First-principles data

Q: What does r²SCAN give for a free-standing [0001] nanowire (d = 0.45 nm) of dipalladium silicide (P-62m) (wire stoichiometry Pd2Si2, 4 atoms in the 1D unit cell) (remark: this method missed its lab check on elements' work functions; partly reconstructed from the ideal cut; counted from a Fermi level inside its gap)?
A: The electron work function is 4.10 eV.

Q: What does r²SCAN give for nitrogen in an interstitial position in elemental ruthenium (P63/mmc) (remark: not checked against measurements)?
A: The site energy of N relative to its most favourable site, E_f − E_f,min is 0.00 eV.